Simulation summary

[r2SCAN] Sr2Pd4CuGe3 in C222: D(E) averaged from about 0.4 eV below to about 0.4 eV above E_F = 0.496 states/eV per atom
[SOGGA11] Y2CoIr2Rh in C2/m: D(E) averaged from about 0.4 eV below to about 0.4 eV above E_F = 1.004 states/eV per atom, excess enthalpy over a mechanical mixture of R-3m Y2Ir3Rh and R-3m Y2Co3Rh = -39.98 meV/atom
[PBEsol] Y2C3N6 in C2/m: mean atomic volume = 12.5 A^3/atom
[PET-OMAD-S (machine-learned potential)] MgLa12Al3 in P4/mmm, neutral Al vacancy (site 1 of 2), 32-atom cell, from the pure elements: ΔE_f = 1.51 eV
[HSE06] V2In in I4/mmm, (110) surface, 11.2 Å film: E_vac − E_F = 4.53 eV
[PBEsol] La3MnGaS7 in P6_3, substitutional phosphorus on the sulfur site (site 1 of 3), 1 of 14 replaced (remark: not the ground state; doubtful: the moment doesn't fit the electron count, so bands are partly filled on this k-mesh): computed energy gap between occupied and unoccupied states = 0.000 eV
[HSE06] Mg5CuNi2O8 in P4/mmm, neutral vacant oxygen site (next to 2 Mg and 4 Ni), periodic cell with 32 atoms: total magnetization of the cell = 8.072 μ_B, largest local spin magnetic moment μ_spin = 1.630 μ_B
[rMS-RPBEl] ZrAsS in C2/m, neutral vacant zirconium site, periodic cell with 30 atoms: D(E) averaged from about 0.4 eV below to about 0.4 eV above E_F = 0.273 states/eV per atom
[PBEsol] orthorhombic potassium niobate, neutral niobium-on-potassium antisite, periodic cell with 30 atoms (remark: doubtful): total magnetization of the cell = 0.233 μ_B, largest local spin magnetic moment μ_spin = 0.097 μ_B
[r2SCAN] (100)-oriented La8Al2Ge surface in C2/m, 8.8-Å-thick slab: avg. NN distance r_NN = 3.126 Å, distance between the top and bottom atomic planes of the slab = 7.596 Å, smallest interatomic separation = 3.077 Å
[PBEsol+DMFT] Zr6CrN7 in R-3m: largest long-lived d-shell local moment in the paramagnetic state = 2.432 μ_B, max. instantaneous d moment = 2.769 μ_B
[SevenNet-0 (machine-learned potential)] TaAgPt3 in Cm: mean atomic volume = 16.3 A^3/atom